Formula, Space group, Case, Functional, Remark, C–Al stretching force constant for the nearest Al atom [eV/Å²], C–Al stretching force constant for the 2nd to 3rd nearest Al atoms [eV/Å²], Bond-stretching force constant k between C and its 4th closest Al atom [eV/Å²]
wurtzite AlN, P63mc, "C on N's site, neutral, 1 unpaired electron", GGA-PBEsol, "from a small supercell, whose images affect the defect strongly; rough, as a distortion around the defect is nearly unstable; the force constants are rough; sensitive to a small gap between the defect's levels", 12.1, 9.8, 5.1